* Al₃As₃In₂P₂ (space group Imm2), 6 GPa: GGA-PBEsol (remark: doubtful) direction-averaged optical dielectric constant 9.863, directionally averaged long-wavelength refractive index 3.141
* Ga₂MgS₃Te (space group P1): GGA-PBEsol direction-averaged optical dielectric constant 6.389, directionally averaged long-wavelength refractive index 2.528
* ordered In₀.₇₅Al₀.₂₅P (space group I4̄2m): GGA-PBEsol (remark: doubtful) direction-averaged optical dielectric constant 10.29, directionally averaged long-wavelength refractive index 3.207
* GaPtTa (space group F4̄3m): GGA-PBEsol (remark: doubtful) direction-averaged optical dielectric constant 20.63, directionally averaged long-wavelength refractive index 4.542
* zinc-blende CdTe (space group F-43m), +4.5% uniaxial strain along [110], other dimensions held: r²SCAN (remark: doubtful) direction-averaged optical dielectric constant 7.689, directionally averaged long-wavelength refractive index 2.773; vs lab value: unstrained CdTe (F-43m): electronic permittivity = 7.3, refractive index = 2.7 (at 3000 nm)
* AsBiLi₂O₆ (space group C2): GGA-PBEsol direction-averaged optical dielectric constant 4.240, directionally averaged long-wavelength refractive index 2.059
* cubic perovskite CsO₃Ta: GGA-PBEsol direction-averaged optical dielectric constant 6.452, directionally averaged long-wavelength refractive index 2.540, optical anisotropy Δn (n_e − n_o) 0.000
* Br₃CsCuFr₃ (space group Amm2): GGA-PBEsol direction-averaged optical dielectric constant 3.206, directionally averaged long-wavelength refractive index 1.791
* CaFe2O4-type O₄SrY₂: GGA-PBEsol direction-averaged optical dielectric constant 4.229, directionally averaged long-wavelength refractive index 2.056
* HgK₂P₂Rb₂ (space group R3̄m): GGA-PBEsol (remark: doubtful) direction-averaged optical dielectric constant 4.977, κ_l,avg (300 K) 0.985 W m-1 K-1, 300 K lattice thermal conductivity (LTC) transverse to the c axis 0.956 W m-1 K-1, lattice thermal conductivity κ_L along c at 300 K 1.044 W m-1 K-1, orientation-averaged phonon thermal conductivity at 300 K for isotopically pure material 0.987 W m-1 K-1, directionally averaged long-wavelength refractive index 2.231
* BaHfS3 (space group R-3c): GGA-PBEsol (remark: doubtful) direction-averaged optical dielectric constant 9.473, directionally averaged long-wavelength refractive index 3.078
* BaWSe4 (space group I41/amd), +2% biaxial strain in the (001) plane: r²SCAN direction-averaged optical dielectric constant 4.793, directionally averaged long-wavelength refractive index 2.189